{"formula": "Sr6AgIn", "sg": "No. 12", "case": "neutral In antisite on the Sr site (13-fold site), calculated in a cell of 32 atoms", "xc": "DFT-r2SCAN", "density of electronic states g(E) within roughly 0.4 eV on either side of the Fermi level [states/eV per atom]": 0.901}
{"formula": "Ca2LaAgF8", "sg": "No. 139", "case": "neutral Ca-site vacancy, calculated in a cell of 24 atoms", "xc": "ωB97X", "remark": "doubtful", "calculated widest gap in the density of states around E_F [eV]": 8.175}
{"formula": "(110) XA-type Fe2CoSi surface", "case": "7.8-Å-thick slab", "xc": "HISS", "vacuum work function [eV]": 4.87}
{"formula": "Mo3Ru", "sg": "No. 223", "xc": "DFT-PBEsol", "density of electronic states g(E) within roughly 0.4 eV on either side of the Fermi level [states/eV per atom]": 1.073}
{"formula": "beta-UCdO4", "case": "neutral O-site vacancy (3-fold site), 24-atom supercell, elemental reference states", "xc": "N12", "remark": "doubtful: it includes the strain energy of another functional's geometry", "formation energy E_f [eV]": 3.81}
{"formula": "Hf2GaN", "sg": "R3m", "case": "(11-20) surface, 7.9 Å film", "xc": "DFT-HSE06", "remark": "doubtful: it includes the strain energy of another functional's geometry", "surface formation energy [J m⁻²]": 2.08}
{"formula": "V6RhPt", "sg": "Pm-3", "xc": "MS1", "density of electronic states g(E) within roughly 0.4 eV on either side of the Fermi level [states/eV per atom]": 1.001}
{"formula": "(110) CoPt4Ni surface", "sg": "No. 123", "case": "3.8-Å-thick slab", "xc": "AM05", "magnetic moment [μB per atom]": 0.65}
{"formula": "ordered In2.5Ga0.5S4", "sg": "No. 82", "case": "neutral S-site vacancy (next to 4 In), calculated in a cell of 28 atoms", "xc": "DFT-HSE06", "density of electronic states g(E) within roughly 0.4 eV on either side of the Fermi level [states/eV per atom]": 0.139}
{"formula": "(100) Fe2ZrSi2 surface", "sg": "No. 139", "case": "3.8-Å-thick slab", "xc": "DFT-PBEsol", "surface formation energy [J m⁻²]": 2.59}
{"formula": "Bi2O2ClBr", "sg": "No. 99", "case": "2D sheet, 1-layer slab", "xc": "PBEsol+D3(BJ)", "electron affinity [eV]": 5.14}
{"formula": "MgTi2Nb", "sg": "No. 123", "case": "Hf dopant on a Ti site, 1 of 16 replaced", "xc": "r2SCAN+SOC", "density of electronic states g(E) within roughly 0.4 eV on either side of the Fermi level [states/eV per atom]": 1.228}
{"formula": "RuCoNiAl", "sg": "No. 119", "case": "neutral B interstitial defect, calculated in a cell of 32 atoms", "xc": "DFT-HSE06", "density of electronic states g(E) within roughly 0.4 eV on either side of the Fermi level [states/eV per atom]": 0.290, "spin polarization near the Fermi level [%]": -14.31, "total spin magnetic moment of the cell [μ_B]": 30.37, "maximum local spin moment [μ_B]": 2.240}
{"formula": "Fe3Co2Ga3", "sg": "No. 160", "case": "neutral Co-site vacancy (8-fold site), calculated in a cell of 48 atoms", "xc": "DFT-r2SCAN", "remark": "doubtful", "density of electronic states g(E) within roughly 0.4 eV on either side of the Fermi level [states/eV per atom]": 0.690, "spin polarization near the Fermi level [%]": -1.84, "total spin magnetic moment of the cell [μ_B]": 1.141, "maximum local spin moment [μ_B]": 2.939}
{"formula": "Ba2HfNbO6", "sg": "No. 139", "case": "Se dopant on an O site, 1 of 18 replaced", "xc": "DFT-HSE06", "density of electronic states g(E) within roughly 0.4 eV on either side of the Fermi level [states/eV per atom]": 0.211}
{"formula": "SRO (SrRuO3)", "sg": "No. 140", "case": "P dopant on a Ru site, 1 of 8 replaced", "xc": "DFT-r2SCAN", "density of electronic states g(E) within roughly 0.4 eV on either side of the Fermi level [states/eV per atom]": 0.251, "spin polarization near the Fermi level [%]": -71.26, "total spin magnetic moment of the cell [μ_B]": 13, "maximum local spin moment [μ_B]": 1.294}